At the PET-OMat-S (machine-learned potential) level, the (010) surface of Ti2CSi in Pmc21 (14.1 Å film) shows a surface energy of 1.95 J/m². According to r2SCAN, a neutral Ti$_{i}$ center in TiSb$_{2}$ in #140 (24-atom supercell, Ti-rich conditions) has a formation energy of 2.88 eV.